compound & system & method & remark & removal energy (at the easiest site found, with any ligands taken from the surface) [eV] \\
\hline
Si(110), with one H on each top Si atom, after replacing 9.6 H per nm² by Cl & removal of one surface atom as SiCl4(g), 1.25 nm² cell & HSE06//r2SCAN+rVV10 & not checked against measurements; an upper bound & 2.42 \\